Simulation summary

AM05 predicts that MgTiZr2C (magnesium titanium zirconium carbide) (P4/mmm, no. 123) has a formation enthalpy of -0.35 eV atom⁻¹.
r2SCAN+D4 predicts that La2SeF2Cl2 (R-3m, no. 166) (remark: doubtful: it includes the strain energy of another functional's geometry) has a formation enthalpy of -3.40 eV atom⁻¹.
RPA@r2SCAN gives Li5InO4 (lithium indium oxide) (C2/m, no. 12) a formation enthalpy of -1.92 eV atom⁻¹.
PET-OMAD-S (machine-learned potential) gives RbKCd2Sb2 (rubidium potassium cadmium antimonide) (P-3m1, no. 164) a formation enthalpy of -0.37 eV atom⁻¹.
WC predicts that SrGaAlS4 (strontium gallium aluminum sulfide) (P4/nbm, no. 125) has a formation enthalpy of -1.34 eV atom⁻¹.
hybrid DFT (HSE06) gives intermetallic PdAg (P-6m2, no. 187) a formation enthalpy of -0.10 eV atom⁻¹.
revTPSS predicts that intermetallic LiZrRhSn (F-43m, no. 216) (remark: doubtful: it includes the strain energy of another functional's geometry) has a formation enthalpy of -0.82 eV atom⁻¹.
DFT-PBEsol gives AgBiSF2 (Cmcm, no. 63) a formation enthalpy of -1.33 eV atom⁻¹.
SevenNet-0 (machine-learned potential) gives Ta2V3W (R-3m) a formation enthalpy of -0.13 eV atom⁻¹.
DFT-PBEsol gives WAlO4 (tungsten aluminum oxide) (P2_1/c, no. 14) a formation enthalpy of -2.46 eV atom⁻¹.
DFT-PBEsol predicts that La3YLu2Se3S3 (Cm, no. 8) has a formation enthalpy of -2.02 eV atom⁻¹.
MACE-MPA-0 (machine-learned potential) predicts that CaTl2SnSe4 (calcium thallium tin selenide) (I-42m, no. 121) has a formation enthalpy of -0.78 eV atom⁻¹.
BEEF-vdW gives BaTiMnAs2O (Pmmm, no. 47) (remark: doubtful: it includes the strain energy of another functional's geometry) a formation enthalpy of -1.30 eV atom⁻¹.
DFT (r2SCAN) gives intermetallic CuRh3Al4 (Im-3m, no. 229) a formation enthalpy of -0.91 eV atom⁻¹.
DFT-PBEsol gives TaPd6Al (P4/mmm) a formation enthalpy of -0.63 eV atom⁻¹.
OFR2 gives SnGeSi (Imm2, no. 44) (remark: doubtful: it relaxed to a cell whose proportions differ from the given one's by over 8%) a formation enthalpy of 0.43 eV atom⁻¹.
PET-OMat-S (machine-learned potential) predicts that CsKGeCl6 (F-43m, no. 216) has a formation enthalpy of -1.57 eV atom⁻¹.
hybrid DFT (HSE06) gives BaIr2BAs (I4mm) a formation enthalpy of -0.70 eV atom⁻¹.
r2SCAN+D4 predicts that AgBiO2 (silver bismuth oxide) (C2/m, no. 12) has a formation enthalpy of -0.84 eV atom⁻¹.
SCAN predicts that Bi2ScAlO6 (bismuth scandium aluminum oxide) (R3, no. 146) (remark: doubtful: it includes the strain energy of another functional's geometry) has a formation enthalpy of -2.40 eV atom⁻¹.
r2SCAN+D3(BJ) predicts that N4I3BrCl4 (P-1) has a formation enthalpy of -0.24 eV atom⁻¹.
DFT (r2SCAN) gives intermetallic WRuCoNi (Pmmm, no. 47) a formation enthalpy of 0.02 eV atom⁻¹.
RPA@r2SCAN predicts that SrAg2Se2 (strontium silver selenide) (P-3m1, no. 164) has a formation enthalpy of -1.02 eV atom⁻¹.
MACE-MPA-0 (machine-learned potential) predicts that Y3ScO6 (R-3) has a formation enthalpy of -3.71 eV atom⁻¹.
hybrid DFT (HSE06) predicts that intermetallic TaRhCo (P6_3/mmc, no. 194) has a formation enthalpy of -0.27 eV atom⁻¹.
MACE-MPA-0 (machine-learned potential) predicts that intermetallic Ti2PtCuAl2 (P-6m2, no. 187) has a formation enthalpy of -0.62 eV atom⁻¹.
hybrid DFT (HSE06) predicts that MgCdZn3S5 (magnesium cadmium zinc sulfide) (R3m, no. 160) has a formation enthalpy of -1.04 eV atom⁻¹.
DFT (LDA) predicts that HgCd3S4 (mercury cadmium sulfide) (R3m, no. 160) (remark: doubtful: it includes the strain energy of another functional's geometry) has a formation enthalpy of -0.55 eV atom⁻¹.
PET-MAD-S 1.6 (machine-learned potential) gives Cu2Si (copper silicide) (P-62m, no. 189) a formation enthalpy of 0.00 eV atom⁻¹.
DFT (r2SCAN) gives CaZn2Cu4 (I4/mmm) a formation enthalpy of -0.13 eV atom⁻¹.
PET-MAD-S 1.6+D3(BJ) (machine-learned potential) gives InGa2Sb3 (indium gallium antimonide) (C222, no. 21) a formation enthalpy of -0.20 eV atom⁻¹.
hybrid DFT (HSE06) gives intermetallic Sc2ZnAl3 (Pmm2, no. 25) (remark: doubtful: it includes the strain energy of another functional's geometry) a formation enthalpy of -0.50 eV atom⁻¹.